Simulation summary

cubic Cs₂RbFeF₆ (Fm3̄m) by DFT-r2SCAN => calculated widest gap near the Fermi level 2.799 eV, calculated gap between filled and empty levels 2.799 eV
trigonal CaSn₂Te₃(101̄0) (P3̄m1), 3.9 Å film by TASK => electron affinity 3.62 eV
tetragonal BeAl₂SiN₄ (I4̄2m), Pb at the Al position, 1 in 16 by DFT (LDA) (remark: doubtful: it includes the strain energy of another functional's geometry) => substitution energy 7.63 eV
RbMgBi (P4/nmm), (100) surface, 9.9 Å film by DFT-PBEsol => calculated band gap 0.45 eV
tetragonal V₂MoO₆ (P4₂/mnm) by DFT-r2SCAN => density of states within about 0.4 eV of the Fermi level 0.630 states/eV per atom
tetragonal BaPdGa₆ (P4/mmm), Li at the Pd position, 1 in 4 by rev-vdW-DF2 => density of states within about 0.4 eV of the Fermi level 0.325 states/eV per atom
LaIrCoP2 (I-4m2), neutral C interstitial, 25-atom cell, from the pure elements by DFT-PBEsol => formation energy 0.55 eV
tetragonal Rh₅Pt₃(1 1 0) (P4/mmm), 9.6 Å film by DFT-r2SCAN => calculated band gap 0.00 eV
VCrFe (P4/nmm) by DFT-r2SCAN (remark: doubtful) => density of states within about 0.2 eV of the Fermi level 0.487 states/eV per atom, spin polarisation near the Fermi level -0.66 %, largest spin moment on one atom 2.312 μB
YAgSe2 (P-3m1), (11-20) surface, 16.1 Å film by DFT-HSE06 => calculated smallest direct gap 2.375 eV
monoclinic Ta₅S₈ (C2/m) by SCAN+rVV10 (remark: doubtful: it includes the strain energy of another functional's geometry) => formation energy -1.13 eV/atom
tetragonal MgSeO₄(1 0 0) (I4̄), 13.5 Å film by N12-SX => electron affinity 4.39 eV
orthorhombic TaFeAs (Pnma), neutral Ta vacancy defect, 24-atom cell, from the pure elements by DFT (LDA) (remark: doubtful: it includes the strain energy of another functional's geometry) => formation energy 1.61 eV
hexagonal SrZnGa(112̄0) (P6₃/mmc), 4.5 Å film by DFT-r2SCAN (remark: doubtful) => density of states within about 0.2 eV of the Fermi level 0.867 states/eV per atom
monoclinic MgBeCd₂Te₄(0 1 0) (Cm), 11.0 Å film by DFT-PBEsol => surface energy 0.28 J/m2
LaZn2Al2 (I4/mmm), Hg substituting for Al, 1 in 10 by DFT-r2SCAN => substitution energy 0.43 eV